Calculated properties

1. bare Ge(100), with buckled dimers (p(2×2)), reaction Ti(NMe2)4 → Ti(NMe2)3* + NMe2* (dissociative adsorption), surface cell area 1.28 nm²: r2SCAN+rVV10 (remark: a more strongly bound state lies off this path; the saddle covers only a later part of the step) ZPE correction to the activation barrier, relative to the adsorbed state 0.00 eV
2. breaking of the Si-Ge bond in a cluster model of SiGe, SiF₃-Ge(SiH₃)₃, on reaction with HF in the aqueous phase, associative pathway, 3 additional explicit waters, etchant concentration 1 mol/L: r2SCAN-D4/SMD//B3LYP-D4 (remark: this method missed its lab check; in ωB97M-V/SMD it lies below a neighboring minimum, so is no barrier from that side) ΔG‡(TS1) vs. separated reactants (Si–F formation + H transfer, 25 °C) 24.0 kJ mol⁻¹, ΔG(TS3) vs. separated reactants (Si–O formation, H transfer, 25 °C) 38.0 kJ mol⁻¹
3. MoCl₄* → MoCl₃* + Cl* step on Mo₃Si(110) with Si termination and 7.4 Cl per nm² preadsorbed, 1.35 nm² surface supercell: RPBE//rev-vdW-DF2 (remark: the layer rearranges into a higher form than its reference, and a lower one may exist; the reactant is unbound in this method, so this means little) activation energy from the adsorbed reactant 0.32 eV
4. NH₂/H-terminated AlN(101̄0) (one NH₂ on each top-layer Al, one H on each top-layer N), Hf atom (bonded to 4 N, and to N of the surface) of intact adsorbed Hf(NMe2)4, adsorbed at an areal density of 1.08/nm²: HSE06 ΔSCF on r2SCAN+rVV10 geometries (remark: not checked against measurements; less sure for a transition metal in a compound) Hf 4f7/2 binding energy shift relative to Hf bonded to 4 N in gas-phase Hf(NMe2)4 -1.27 eV
5. reaction Mo((CH3)3CN)2Cl2* → Mo((CH3)3CN)Cl2* + (CH3)3CN* on Mo(110) precovered with 3.4 C2H5 per nm², 1.75 nm² surface supercell: harmonic transition-state theory on r2SCAN+rVV10//rev-vdW-DF2 (remark: the same calculation in rev-vdW-DF2 missed its lab check on clean surfaces' barriers; it may split as it lands; may be too fast, as any rise to the separated fragments isn't counted) base-10 logarithm of the forward reaction rate constant in s⁻¹ at 200 °C 5.1, base-10 logarithm of the forward reaction rate constant in s⁻¹ at 300 °C 6.3, base-10 logarithm of the forward reaction rate constant in s⁻¹ at 400 °C 7.1
6. MgZnO₂, Pmc2₁ phase, with 6.25% of Mg replaced by Sb (1.3 × 10^21 cm^-3), ordered alloy host, neutral dopants in a periodic supercell, lattice fixed at undoped r2SCAN values, Cs site, without spin-orbit coupling: LAK on r2SCAN geometries (remark: not checked against measurements; another form is close in energy, and other methods may prefer it; the mass is rough, as the band is strongly mixed) band velocity at EF normalised to the undoped value after correction for band folding by the dopant array 0.73
7. rhombohedral LaAlO₃, (V_Al + Mg_Al) complex, charge -2, atom: Mg with 5 O at 1.94 to 1.99 Å, part of the defect: r2SCAN ΔSCF (remark: such values missed their lab check, which had only other elements; the frozen core may make Mg's shifts 10 to 20% too large) Mg 2p core-level binding energy shift relative to substitutional Mg on the Al site in charge state -1 0.58 eV, initial-state Mg 2p binding-energy shift with respect to the Mg_Al defect with charge -1 0.58 eV, final-state component of the Mg 2p CLS (vs. Mg_Al with q = -1) 0.00 eV
8. F-terminated Si(100)-(2×1) (one F per dimer atom), surface F atom (bonded to Si, and to Zr of the adsorbate; level with the adsorbate-free surface's top heavy atom) beside reacted ZrCp(NMe2)3 (split into C9H17FN2Zr (with F from the slab, on F) and C2H6N (on Si)), adsorbed at an areal density of 0.85/nm²: r2SCAN ΔSCF on r2SCAN+rVV10 geometries (remark: its lab check passed, but had no case like this; other products may be lower) EB(F 1s) (adsorbate-free surface E_vac = 0, calibrated to one experimental line) 691.99 eV
9. antipolar orthorhombic (Pbca) ZrO₂ where Ca occupies 3.12% of the cation sites and the O sublattice has 1.56% compensating and 3.12% uncompensated vacancies, relaxed lattice parameters and positions (zero stress), one Zr₃₁CaO₆₁ SQS, no configurational averaging: DFT (r2SCAN) (remark: not checked against measurements) shortest pseudocubic lattice parameter 5.049 angstrom, intermediate pseudo-cubic cell parameter 5.100 angstrom, maximum pseudocubic lattice parameter 5.269 angstrom
10. added Cu atom in a-HfAl₂O₅, defect charge +1, ensemble average over cells: DFT (r2SCAN) (remark: a learned potential made the glass) Bader atomic charge of Cu at the TS of the hop 0.60 e, net spin moment at the migration saddle point 0.0 μ_B, minimum Cu–neighbour separation at the saddle point of the migration path 1.94 angstrom, strain energy of the amorphous host at the migration saddle point 1.02 eV
11. Ru(0001) with a quarter monolayer of atomic oxygen adsorbed at hcp hollows in a (2×2) arrangement, surface Ru atom (bonded to O and 9 Ru, and to Mo of the adsorbate; 1.3 Å below the adsorbate-free surface's top heavy atom) beside intact adsorbed Mo(NtBu)2(NMe2)2, adsorbed at an areal density of 0.57/nm²: PBEsol ΔSCF on r2SCAN+rVV10 geometries (remark: its lab check passed, but had no case like this) Ru 3d5/2 core-level binding energy relative to EF (calibrated against one experimental peak) 279.79 eV, ΔEB(Ru 3d5/2) relative to the substrate line -0.21 eV
12. non-crystalline In-Ga oxide of metal composition In:Ga = 2:1, In atom (with a share of the trapped electrons; neighbours O at 2.07, 2.12 and 2.21 Å; nearest metal Ga at 2.58 Å; 1.93 Å from the defect) at an O vacancy holding one H (charge -1; as H on metal; the missing O was bonded to 2 In and 2 Ga; nearest metals In at 1.9 Å, Ga at 1.9 Å, Ga at 2.1 Å, In at 2.6 Å and Ga at 3.5 Å): LAK on r2SCAN geometries (remark: such values missed their lab check, which had only other elements; a learned potential made the glass; metals trap two of the electrons, and in HSE06 such forms are almost never as stable as charge +1) C_Q(¹¹⁵In) -433 MHz, η (EFG) 0.30
13. InP(110) + 16.3 Br/nm² (adsorbed on the bare surface), reaction HBr(g) → Br(surface) + 1/2 H2(g), surface unit cell of 1.47 nm²: r2SCAN+rVV10 (remark: this method missed its lab check on metals; a lower structure may exist; a rebuilt layer, which a real surface needn't reach) ΔEr averaged over coverage from 0 to this value -0.78 eV
14. zinc blende Si₀.₅Ge₀.₅ [F4̄3m, no. 216], Mn_Si defect, an ordered alloy, charge -1, spin 2, about Cs symmetry, nucleus: Si with 4 Ge at 2.36 to 2.41 Å, 3.99 Å from the atom with the most spin, mean of 2 alike: hybrid DFT (HSE06) (remark: may be spin-contaminated; the isotropic part lacks core polarization) ²⁹Si HFC Axx (principal value of smallest magnitude) -4.93 MHz, intermediate-magnitude principal value of the ²⁹Si hyperfine tensor -5.07 MHz, largest-magnitude principal value of the ²⁹Si hyperfine tensor -6.64 MHz
15. unfunctionalized NiAl(110), ordered monolayer of the thiol C11H25NS (R-SH → RS* + ½ H2, R = 11-aminoundecyl), 3.46 molecules per square nanometre, with 2 in the computational cell: rev-vdW-DF2 (remark: this kind of calculation missed its lab check; such tilts were far too large) mean tilt angle θ of the tails relative to the surface normal 54.5 deg
16. non-crystalline In-Ga oxide of metal composition In:Ga = 1:2, Ga atom (with a share of the trapped electrons; neighbours O at 1.84, 1.84 and 1.99 Å; nearest metal In at 2.54 Å; 4.52 Å from the defect) at interstitial H (charge -1; as a hydroxyl; nearest metals Ga at 2.5 Å, In at 2.7 Å, Ga at 3.1 Å, In at 3.2 Å and Ga at 3.2 Å): HSE06 ΔSCF on r2SCAN geometries (remark: not checked against measurements; a learned potential made the glass; the structure isn't a minimum in HSE06; metals trap two of the electrons, and in HSE06 such forms are almost never as stable as charge +1; includes a lasting rearrangement of the glass; without the cell's charged background, about 0.2 eV higher per unit of positive charge) EB(Ga 2p) − ⟨EB(Ga 2p, defect-free film)⟩ -0.52 eV